First-principles data

DD-r²SCAN predicts that Ti$_\text{Si}$-C$_\text{Si}$ in 4H-carborundum (P6$_3$mc) (charge-state-specific ground-state geometry) (remark: not checked against measurements) has a charge-state transition level (0/1−) referenced to the VBM of 2.98 eV, a pressure coefficient of the (0/-1) charge transition level with respect to the valence band edge of 13 meV/GPa and a pressure coefficient of the (0/-1) transition level relative to the conduction band, as depth below the CBM of -9 meV/GPa. r²SCAN molecular dynamics gives one impact of a neutral 25 eV Ar atom on clean β-Si$_3$N$_4$ (0001) surface after reconstruction (normal-incidence trajectory aimed 0.1 Å off the highest atom (N), 0.10 Å from N at the top and 1.47 Å from Si at depth 0.6 Å below the top, slab at 0 K, depths from the highest host atom, positive downward) (remark: one trajectory, not a mean) a projectile depth position (t = 57.2 fs) of -0.27 Å, a projectile depth position (t = 97.9 fs) of -0.08 Å, a projectile depth position (t = 165 fs) of -0.70 Å, a projectile depth position (t = 215.3 fs) of -1.49 Å, a projectile depth position (t = 265.8 fs) of -2.33 Å and a projectile depth position (t = 317.6 fs) of -3.21 Å. HSE06 on r²SCAN+rVV10 geometries gives Mg/Ge co-doped rocksalt GaN with 16.7% Mg and 16.7% Ge on the cation sites (relaxed lattice parameters and positions (zero stress), one Ga$_{32}$Mg$_8$Ge$_8$N$_{48}$ SQS, no configurational averaging) (remark: not checked against measurements) a valence band top measured from that of the wurtzite phase, using anion alignment of -0.32 eV and a CBM offset from the wurtzite phase with alignment at the anions of -0.71 eV. rev-vdW-DF2 gives Al(CH$_3$)$_2$ on Al/Sc-terminated Al$_3$Sc(111) with 8.6 preadsorbed Br atoms/nm² (lateral cell area: 1.16 nm²) (remark: the layer rearranges into a higher form than its reference, and a lower one may exist; an adsorbed state may be short-lived) an intramolecular Al–C bond length of the adsorbed species of 1.96 Å and an intramolecular C–H bond length of the adsorbed species of 1.10 Å. RPBE predicts that Zn substituting for Cu at the Σ5 (310)[001] symmetric tilt grain boundary in θ-CuAl2 (one solute atom per 0.91 nm²) (remark: not checked against measurements) has a minimum segregation energy over all sites, relative to a substitutional site in bulk CuAl$_2$ (negative if bound) of -0.01 eV. r²SCAN+rVV10 gives substitutional S on the O site near the interface of amorphous HfO$_2$ on monolayer MoS$_2$ (5.5 Å from interface 2 in a-HfO$_2$, coordinated by 3 Hf) (remark: one site in one model; not converged with the cell's size; its depth differs with its charge; the same calculation in HSE06 missed its lab check) a CTL (+4/+2) referenced to the VBM of single-layer MoS$_2$ of 0.79 eV and a CTL (+2/0) referenced to the VBM of single-layer MoS$_2$ of 1.40 eV. DFT (LDA) gives a bilayer of BiTeCl (Te-Bi-Cl from the bottom) midway between AbC AbC and AbC BcA stacking (atomic planes listed from the bottom, A/B/C for anions and a/b/c for cations) (remark: not checked against measurements) a ΔE relative to AbC AbC stacking of 25.21 meV per unit cell, an interlayer spacing d (between the facing atomic planes) of 3.007 Å and an electrostatic potential jump from the vacuum below to the vacuum above of -1695.4 mV. LAK ΔSCF on r²SCAN geometries predicts that an O atom (neighbours Ga at 1.84 Å (which has 4 O), Ga at 1.88 Å (4 O), In at 2.26 Å (6 O); 3.8 Å from the defect) at an O vacancy holding one H (charge +1; as H on metal; the missing O was bonded to 3 Ga; nearest metals Ga at 1.5 Å, Ga at 1.9 Å, Ga at 3.4 Å, Ga at 3.6 Å and Ga at 3.6 Å) in indium gallium oxide (amorphous, 1 In per 5 Ga) (remark: not checked against measurements; a learned potential made the glass; includes a lasting rearrangement of the glass; without the cell's charged background, about 0.2 eV higher per unit of positive charge) has a core-electron binding energy shift ΔCEBE of O 1s from the O mean in the defect-free film of 0.29 eV. hybrid DFT (HSE06) gives the point defect Re$_\text{In}$ in InAl$_3$P$_4$ (P-43m) (chemically ordered alloy) a d$_{NN}$(Re–P) at q = +2 of 2.31 Å, a Re off-site displacement, q = +2 of 0.03 Å, a d$_{NN}$(Re–P) at q = +1 of 2.31 Å, a Re off-site displacement, q = +1 of 0.02 Å, a d$_{NN}$(Re–P) at q = 0 of 2.31 Å and a Re off-site displacement, q = 0 of 0.01 Å. r²SCAN+rVV10 predicts that wurtzite ZnO with Co on 8.33% of the cation sites (stress-free, one quasi-random Zn44Co4O48 cell, uniform polarization reversal through the layered hexagonal structure) (remark: a structure has almost no gap, so the k-mesh may be too coarse) has a calculated bandgap energy (at the transition state) of 0.13 eV. r²SCAN ΔSCF gives a Ga atom (neighbours O at 1.87, 1.87 and 1.93 Å; H at 1.55 Å; nearest metal Zn at 2.80 Å; 1.55 Å from the defect) at an O vacancy holding two H (charge 0; as two H on metals; the missing O was bonded to 2 Ga and 1 Zn; nearest metals Ga at 1.7 Å, Ga at 1.9 Å, Zn at 2.0 Å, Zn at 3.0 Å and Ga at 3.1 Å) in gallium zinc oxide (amorphous, 2 Ga per 1 Zn) (remark: not checked against measurements; a learned potential made the glass) a core-electron binding energy shift ΔCEBE of Ga 2p from the Ga mean in the defect-free film of -0.24 eV. DFT (r2SCAN) gives interstitial Ru in MgZn7Se8 (F-43m) (an ordered alloy) a d$_{NN}$(Ru–Se) at q = +2 of 2.69 Å, a d$_{NN}$(Ru–Zn) at q = +1 of 2.62 Å and a d$_{NN}$(Ru–Zn) at q = 0 of 2.56 Å. rev-vdW-DF2 gives the rhodium (100) surface with adsorbed CH$_2$CHCHCH$_2$ (lateral cell area: 1.16 nm²) a coverage-averaged adsorption energy at 0.9/nm², per adsorbate, negative when stable of -2.72 eV, a coverage-averaged adsorption energy at 1.7/nm², per adsorbate, negative when stable of -2.68 eV, a coverage-averaged adsorption energy at 2.6/nm², per adsorbate, negative when stable of -2.60 eV and a coverage-averaged adsorption energy at 3.4/nm², per adsorbate, negative when stable of -2.50 eV. DFT (r2SCAN) gives Mo at the metal/ceramic-type coincidence boundary joining Rh(111) to the Si-terminated (111) face of 3C-SiC (solute replacing the most open Rh atom, one per 0.75 nm², 4:3 surface-cell coincidence, 30° rotation, strain on SiC 0.7% and 0.7%) (remark: not checked against measurements; an idealized interface, with no sites tried inside the SiC) a segregation energy from substitutional solution in bulk rhodium (negative when the solute is bound) of 1.13 eV. rev-vdW-DF2//r²SCAN+rVV10 gives the reaction Hf* + dmpe(g) → Hf(dmpe)* (dmpe = 1,2-bis(dimethylphosphino)ethane) at a top Hf atom (originally bonded to 4 O and 3 Cl) on chlorinated monoclinic HfO2(-111), with 9.2 Cl per nm² (1.31 nm² cell) (remark: not checked against measurements; includes the strain of a crowded layer; may include a rearrangement of the surface) a reaction energy of the ligand's uptake of -2.38 eV. HSE06 on r²SCAN+rVV10 geometries predicts that monoclinic (P21/c) Hf0.5Zr0.5O2 with Si on 3.12% of the cation sites and uncompensated vacancies on 3.12% of the O sites (stress-free, one quasi-random Zr16Hf15SiO62 cell) (remark: not checked against measurements) has a calculated bandgap energy (counting any defect levels) of 1.47 eV. PBEsol on HSE06 geometries gives V$_\text{O}$-La$_\text{Hf}$ in hafnium zirconate (Pc) (polar orthorhombic phase, Hf and Zr in alternate (001) planes, charge 0, spin 1/2, on the O site with 2 Hf and 1 Zr at a mean 2.11 Å, about C1 symmetry, nucleus: Hf with 6 O at 2.03 to 2.22 Å, 3.6 Å from the atom with the most spin) (remark: the isotropic part lacks core polarization) a Hf-177 isotropic HFCC of 58.3 MHz and a dipolar ¹⁷⁷Hf hyperfine coupling constant T (A∥ = a$_{iso}$ + 2T) of 8.46 MHz. HSE06 ΔSCF gives a Si atom (bonded to 1 P at 2.34 Å, 2 Si at 2.35 to 2.36 Å and 1 Ge at 2.45 Å; bonded to the added P; 0.8 Å into the Si0.75Ge0.25 from the interface) at a Si dangling bond (backed by two O and one Si) with P in place of the Si (charge 0; 1.5 Å into the amorphous SiO2 from the interface) in a stack of SiO$_2$/strained-Si$_{0.75}$Ge$_{0.25}$(110) (in-plane lattice constant of Si) (remark: atoms' shifts narrowly missed their lab check; one small model of the interface; the frozen core made Si's shifts 12% too large in test molecules) a Si 2p BE shift (reference: mean line position inside defect-free Si$_{0.75}$Ge$_{0.25}$) of -0.11 eV. PBEsol on HSE06 geometries gives Zr$_\text{Al}$-Hf$_\text{Al}$ in w-aluminium nitride (charge 0, spin 1, about Cs symmetry, nucleus: Al with 4 N at 1.86 to 1.90 Å, 3.2 Å from the atom with the most spin, mean of 2 alike) (remark: the ground state is unsure; the isotropic part lacks core polarization) a ²⁷Al Fermi contact coupling A$_{iso}$ of 2.95 MHz and a ²⁷Al anisotropic hyperfine constant b (A∥ = a + 2b) of 0.41 MHz. rev-vdW-DF2//r²SCAN+rVV10 gives the reaction Si2H6 → SiH3* + SiH3* (dissociative adsorption) on unpassivated Pt(111) surface (lateral cell area of 1.07 nm²) (remark: not checked against measurements; its electronic state is in doubt; other bonds change too) a reaction energy relative to the separated reactants of -4.55 eV. ωB97X-D3(BJ) predicts that the gas-phase protonolysis TS for SiH(CH$_3$)(NH$_2$)$_2$ + NH$_3$ → SiH(NH$_2$)$_3$ + CH$_4$ (along the singlet reaction coordinate) has a magnitude of the imaginary vibrational frequency of 1327 1/cm, a bond length d_Si–H of the additional bond between the two reacting species of 1.92 Å, a MBO(Si–H) for the additional bond between reactants 1 and 2 of 0.14 and a Hirshfeld partial charge summed over the first reactant's atoms of -0.18 e. rev-vdW-DF2 gives SiHI$_2$ adsorbed on the Si-terminated TaSi$_2$(10-12) surface precovered with 11.8 Si atoms/nm² (lateral cell area: 1.53 nm²) a net charge of the adsorbed species by Bader analysis of -0.12 e, an adsorption-induced work function change of -0.12 eV and a highest harmonic wavenumber of the adsorbate of 2144 1/cm. HSE06+D3(BJ)//r²SCAN+rVV10 predicts that Ta_2/ML-MoSe$_2$ (ML = monolayer) (most stable configuration found, no reaction with the surface) (remark: the same calculation in r2SCAN+rVV10 missed its lab check; rests on an intact structure that is metastable against reacting with the surface; the flat form isn't level) has an island binding energy per atom with respect to well-separated adatoms (> 0 if bound) of 1.01 eV, an adatom detachment energy (one atom, final state an isolated adatom) of 2.03 eV and an E$_b$ = (E$_{slab}$ + n E$_{atom}$ − E$_{cluster}$/slab)/n of 3.53 eV. DFT (r2SCAN) gives Bi on Si's site next to interstitial N in diamond cubic Si (Fd-3m) (in its lowest form at each charge) a charge-state transition level (1+/0) referenced to the VBM of 0.15 eV, a pressure coefficient of the (+1/0) charge transition level with respect to the valence band edge of 3 meV/GPa and a pressure coefficient of the (+1/0) transition level relative to the conduction band, as depth below the CBM of -21 meV/GPa. rev-vdW-DF2 gives the band of the rock of CH3 bonded to C (mixed with the torsion of CH3 bonded to C; skeletal bend at CH bonded to two C and N; the 8th highest in wavenumber of 8 such; one mode per cell) at the reacting site after the step SiH3(NiPr2) → SiH3* + NiPr2* on bare Mo(110) (1.1 nm² cell) (remark: not checked against measurements; the product may have lower forms) an infrared intensity I$_⊥$ (per cell, field perpendicular to the surface plane) of 0.0 km/mol. DFT (r2SCAN) predicts that interstitial H at the core of the 90° Shockley partial dislocation with Sb core atoms in gallium(III) antimonide (F-43m) (Burgers vector 1/6⟨112⟩, line along ⟨110⟩, glide plane (111), core structure: glide set, with the double-period reconstruction, one defect per 17.3 Å of line) (remark: not checked against measurements; includes the potential of a charged line, which depends on the cell) has a core-site defect level (-1/-3) above bulk E$_v$ of 0.23 eV. optB86b-vdW predicts that a bilayer of H-WSTe (S-W-Te from the bottom) on H-WSTe (Te-W-S from the bottom) in AbA BcB stacking (atomic planes listed from the bottom, A/B/C for anions and a/b/c for cations) (remark: not checked against measurements; sensitive to the choice of valence shells) has an interlayer spacing d (between the facing atomic planes) of 2.966 Å. hybrid DFT (HSE06) gives the point defect H$_\text{P}$ in zinc-blende boron monophosphide (F-43m) (charge state -1, 1 unpaired electron, off-center H) (remark: from a small supercell, whose images affect the defect strongly) a smallest eigenvalue of the on-site force-constant matrix of H of 2.4 eV/Å², a middle eigenvalue of the on-site force-constant matrix of H of 2.8 eV/Å² and a H self-force constant along the stiffest principal axis of 22.5 eV/Å². HSE06 ΔSCF on r²SCAN geometries gives an In atom (with a share of the trapped electrons; neighbours O at 2.20, 2.22, 2.23 and 2.40 Å; nearest metal In at 2.94 Å; 3.37 Å from the defect) at interstitial H (charge -1; as a hydroxyl; nearest metals In at 2.4 Å, In at 2.7 Å, In at 2.7 Å, In at 3.3 Å and In at 3.4 Å) in indium zinc oxide (amorphous, 2 In per 1 Zn) (remark: not checked against measurements; a learned potential made the glass; it may ionize in a larger cell; metals trap two of the electrons, and in HSE06 such forms are almost never as stable as charge +1; without the cell's charged background, about 0.2 eV higher per unit of positive charge) a core-electron binding energy shift ΔCEBE of In 3d from the In mean in the defect-free film of -0.39 eV. DD-RSH-CAM predicts that the point defect Mo$_\text{i}$ in inverse spinel dizinc stannate (P4$_1$22) (remark: this charge state isn't settled) has a d$_{NN}$(Mo–O) at q = +6 of 1.76 Å and a d$_{NN}$(Mo–O) at q = +5 of 1.88 Å. rev-vdW-DF2 gives atomic Ru adsorbed on Al/Ru-terminated RuAl(110) a net charge of the adsorbed species by Bader analysis of -0.73 e, a ΔΦ$_{ads}$ at an area of 1.01 nm² per adsorbate of -0.24 eV and a highest harmonic wavenumber of the adsorbate of 206 1/cm. PBEsol on r²SCAN geometries predicts that Si on Ti's site in amorphous Ru50Ti50 (mean over sites) (remark: not checked against measurements; a learned potential made the glass; only 1 site gave a value) has a formation energy of the substitutional atom, bulk Si and Ti references of -0.67 eV.